First-principles data

4H-SiC, pair made of Al substituting for Si and P substituting for C, lowest-energy configuration for each charge state by HSE06 (remark: not checked against measurements) → lowest principal value of the elastic dipole (positive if it expands the crystal) (charge 0) 18.5 eV, middle principal value of the elastic dipole (positive if it expands the crystal) (charge 0) 22.6 eV, highest principal value of the elastic dipole (positive if it expands the crystal) (charge 0) 22.6 eV
diamond-cubic Ge [Fd-3m], pair made of Ga at a substitutional site and Li in an interstitial position, lowest-energy configuration for each charge state by DD-r²SCAN → lowest principal value of the elastic dipole (positive if it expands the crystal) (charge 0) 3.2 eV, middle principal value of the elastic dipole (positive if it expands the crystal) (charge 0) 3.2 eV, highest principal value of the elastic dipole (positive if it expands the crystal) (charge 0) 3.8 eV
beta-Ga<sub>2</sub>O<sub>3</sub> [C2/m], pair made of Ca substituting for Ga and Li substituting for Ga, lowest-energy configuration for each charge state by DD-r²SCAN (remark: not checked against measurements) → lowest principal value of the elastic dipole (positive if it expands the crystal) (charge -1, Fermi level at the valence band top) 1.1 eV, middle principal value of the elastic dipole (positive if it expands the crystal) (charge -1, Fermi level at the valence band top) 17.4 eV, highest principal value of the elastic dipole (positive if it expands the crystal) (charge -1, Fermi level at the valence band top) 19.4 eV
c-BN, pair made of Be substituting for B and a N-site vacancy, lowest-energy configuration for each charge state by r²SCAN (remark: not checked against measurements) → lowest principal value of the elastic dipole (positive if it expands the crystal) (charge +2, Fermi level at the valence band top) 7.3 eV, middle principal value of the elastic dipole (positive if it expands the crystal) (charge +2, Fermi level at the valence band top) 18.7 eV, highest principal value of the elastic dipole (positive if it expands the crystal) (charge +2, Fermi level at the valence band top) 18.7 eV
monoclinic HfO2 [P21/c], Ca on Hf's site next to S on O's site, in its lowest form at each charge by r²SCAN (remark: not checked against measurements) → lowest principal value of the elastic dipole (positive if it expands the crystal) (charge -2, Fermi level at the valence band top) 4.4 eV, middle principal value of the elastic dipole (positive if it expands the crystal) (charge -2, Fermi level at the valence band top) 20.9 eV, highest principal value of the elastic dipole (positive if it expands the crystal) (charge -2, Fermi level at the valence band top) 32.9 eV
wurtzite AlN [P63mc], Zn on Al's site next to a vacancy of Al, in its lowest form at each charge by HSE06 (remark: the spin is unsure; not checked against measurements) → lowest principal value of the elastic dipole (positive if it expands the crystal) (charge -1, Fermi level at the valence band top) 4.4 eV, middle principal value of the elastic dipole (positive if it expands the crystal) (charge -1, Fermi level at the valence band top) 14.2 eV, highest principal value of the elastic dipole (positive if it expands the crystal) (charge -1, Fermi level at the valence band top) 14.8 eV
corundum (Al<sub>2</sub>O<sub>3</sub>), pair made of Ca substituting for Al and F substituting for O, lowest-energy configuration for each charge state by DD-r²SCAN (remark: not checked against measurements) → lowest principal value of the elastic dipole (positive if it expands the crystal) (charge 0) 15.6 eV, middle principal value of the elastic dipole (positive if it expands the crystal) (charge 0) 22.5 eV, highest principal value of the elastic dipole (positive if it expands the crystal) (charge 0) 26.4 eV
wurtzite ZnO [P6<sub>3</sub>mc], Pt in an interstitial position, ground-state configuration along the migration path by HSE06 (remark: a rival form or path lies close; not checked against measurements) → lowest principal value of the elastic dipole (positive if it expands the crystal) (charge 0) 13.9 eV, middle principal value of the elastic dipole (positive if it expands the crystal) (charge 0) 19.2 eV, highest principal value of the elastic dipole (positive if it expands the crystal) (charge 0) 21.8 eV
alpha-quartz SiO<sub>2</sub>, pair made of S substituting for O and Sn substituting for Si, lowest-energy configuration for each charge state by HSE06 (remark: not checked against measurements) → lowest principal value of the elastic dipole (positive if it expands the crystal) (charge 0) 2.9 eV, middle principal value of the elastic dipole (positive if it expands the crystal) (charge 0) 7.9 eV, highest principal value of the elastic dipole (positive if it expands the crystal) (charge 0) 13.3 eV
cubic Sc<sub>2</sub>O<sub>3</sub>, pair made of F substituting for O and a Sc-site vacancy, lowest-energy configuration for each charge state by r²SCAN (remark: not checked against measurements) → lowest principal value of the elastic dipole (positive if it expands the crystal) (charge -2, Fermi level at the valence band top) 4.8 eV, middle principal value of the elastic dipole (positive if it expands the crystal) (charge -2, Fermi level at the valence band top) 6.6 eV, highest principal value of the elastic dipole (positive if it expands the crystal) (charge -2, Fermi level at the valence band top) 12.9 eV
ordered Hf<sub>0.5</sub>Zr<sub>0.5</sub>O<sub>2</sub> [Pc], pair made of Sr substituting for Hf and an O-site vacancy, chemically ordered alloy, most stable configuration at every charge state by HSE06 (remark: the supercell may bias an open shell's anisotropy; not checked against measurements) → lowest principal value of the elastic dipole (positive if it expands the crystal) (charge -1, Fermi level at the valence band top) 9.5 eV, middle principal value of the elastic dipole (positive if it expands the crystal) (charge -1, Fermi level at the valence band top) 13.5 eV, highest principal value of the elastic dipole (positive if it expands the crystal) (charge -1, Fermi level at the valence band top) 16.3 eV
alpha-GaN, pair made of Ca substituting for Ga and a N-site vacancy, lowest-energy configuration for each charge state by HSE06 (remark: not checked against measurements) → lowest principal value of the elastic dipole (positive if it expands the crystal) (charge 0) 5.4 eV, middle principal value of the elastic dipole (positive if it expands the crystal) (charge 0) 7.5 eV, highest principal value of the elastic dipole (positive if it expands the crystal) (charge 0) 12.7 eV